1. a-InGaZnO₄ at a low density of 5.24 g/cm³, Ga atom (bonded to 5 O; 3.06 Å from the defect) at interstitial H (charge +1; as a hydroxyl; nearest metals In at 2.6 Å, In at 2.6 Å, In at 2.9 Å, Ga at 3.1 Å and In at 3.1 Å): DFT (r2SCAN) (remark: such values missed their lab check; a learned potential made the glass) quadrupole coupling C_Q of ⁷¹Ga -9.9 MHz, field-gradient asymmetry η 0.35